Simulation summary

1. MgZnSeS (P1), +2.4% biaxial strain in the (001) plane: DFT-LDA E(ε) − E(0) 7.142 meV atom⁻¹, half-trace of the in-plane stress tensor (compression negative) 2.214 GPa
2. hexagonal ZnTe (#186), biaxially strained by -2.4% in the (10-10) plane: PET-MAD-S 1.6 (machine-learned potential) E(ε) − E(0) 9.495 meV atom⁻¹, half-trace of the in-plane stress tensor (compression negative) -2.291 GPa
3. wurtzite BeO (#186), biaxially strained by -2% in the (10-10) plane: PET-OMAD-S+D3(BJ) (machine-learned potential) E(ε) − E(0) 8.626 meV atom⁻¹, half-trace of the in-plane stress tensor (compression negative) -10.49 GPa
4. Ga4NP2As (I-42m), +3.6% shear strain between [110] and [001]: GGA-PBEsol E(ε) − E(0) 5.496 meV atom⁻¹, τ_shear 2.715 GPa
5. wolframite InTaO4, biaxially strained by +0.5% in the (001) plane: r²SCAN E(ε) − E(0) 0.569 meV atom⁻¹, half-trace of the in-plane stress tensor (compression negative) 1.495 GPa
6. AlBAsSb (#25), biaxially strained by -0.5% in the (001) plane: PET-MAD-S 1.6 (machine-learned potential) E(ε) − E(0) 0.407 meV atom⁻¹, half-trace of the in-plane stress tensor (compression negative) -0.637 GPa
7. pyrochlore Sc2Si2O7 (Fd-3m), -3% biaxial strain in the (111) plane: GGA-PBEsol (remark: doubtful: two programs disagree under PBEsol) E(ε) − E(0) 26.83 meV atom⁻¹
8. ScGaAl2N4 (#65), under uniaxial strain of +1.2% in the [100] direction: TM E(ε) − E(0) 1.559 meV atom⁻¹, uniaxial stress (tension positive) 4.541 GPa
9. LiCaCoH6 (F-43m), -2% biaxial strain in the (110) plane: DFT-LDA E(ε) − E(0) 2.503 meV atom⁻¹, half-trace of the in-plane stress tensor (compression negative) -2.332 GPa
10. ScZnAlO4 (#160), under uniaxial strain of -1.2% in the [0001] direction: rigid-ion Morse (force field) E(ε) − E(0) 0.951 meV atom⁻¹, uniaxial stress (tension positive) -2.336 GPa
11. L12 TiPd3 (#221), biaxially strained by +1% in the (001) plane: MEAM (force field) E(ε) − E(0) 1.087 meV atom⁻¹, half-trace of the in-plane stress tensor (compression negative) 1.121 GPa
12. Nb, under uniaxial strain of +1.5% in the [001] direction: MEAM (force field) E(ε) − E(0) 1.793 meV atom⁻¹, uniaxial stress (tension positive) 2.124 GPa
13. wurtzite SiGe, strained +2.4% in shear between [11-20] and [0001]: GFN1-xTB (tight binding) E(ε) − E(0) 1.230 meV atom⁻¹, τ_shear 0.709 GPa
14. Li (Im-3m), +2.4% uniaxial strain along [001]: PET-OMAD-S (machine-learned potential) E(ε) − E(0) 0.049 meV atom⁻¹, uniaxial stress (tension positive) 0.001 GPa
15. Pb3Ge5 (Amm2), +0.75% biaxial strain in the (010) plane: PET-OMat-S (machine-learned potential) (remark: doubtful: it relaxed to a cell whose proportions differ from the given one's by over 8%) E(ε) − E(0) 0.434 meV atom⁻¹, half-trace of the in-plane stress tensor (compression negative) 0.289 GPa
16. CsIF6 (#148), biaxially strained by +2% in the (10-10) plane: PET-MAD-S 1.6 (machine-learned potential) E(ε) − E(0) 1.443 meV atom⁻¹, half-trace of the in-plane stress tensor (compression negative) 0.586 GPa
17. CdZnSe2 (#160), biaxially strained by -2% in the (0001) plane: r²SCAN E(ε) − E(0) 7.002 meV atom⁻¹, half-trace of the in-plane stress tensor (compression negative) -2.107 GPa
18. Fr2NbOF5 (#107), [100] axis strained by -4.5%, remaining dimensions unchanged: r²SCAN E(ε) − E(0) 3.509 meV atom⁻¹, uniaxial stress (tension positive) -1.162 GPa
19. HfS3 (P21/m), -4.5% uniaxial strain along [010], other dimensions held: optB88-vdW E(ε) − E(0) 23.20 meV atom⁻¹, uniaxial stress (tension positive) -8.384 GPa
20. Mg2HfTiO6 (#146), under uniaxial strain of +1.5% in the [0001] direction: SevenNet-0 (machine-learned potential) E(ε) − E(0) 1.541 meV atom⁻¹, uniaxial stress (tension positive) 2.991 GPa
21. Cd3ZnO4 (#215), biaxially strained by -0.5% in the (110) plane: WC E(ε) − E(0) 0.284 meV atom⁻¹, half-trace of the in-plane stress tensor (compression negative) -0.606 GPa
22. PbSe2 (#140), under uniaxial strain of +0.75% in the [100] direction: optB88-vdW E(ε) − E(0) 0.111 meV atom⁻¹, uniaxial stress (tension positive) 0.160 GPa
23. Hg3Zn2Te5 (#119), under uniaxial strain of -1.2% in the [001] direction: Stillinger-Weber (force field) E(ε) − E(0) 0.510 meV atom⁻¹, uniaxial stress (tension positive) -0.430 GPa
24. Cu2CdSiSe4 (Pmn21), +3% uniaxial strain along [010], other dimensions held: SevenNet-l3i5 (machine-learned potential) E(ε) − E(0) 5.009 meV atom⁻¹, uniaxial stress (tension positive) 2.275 GPa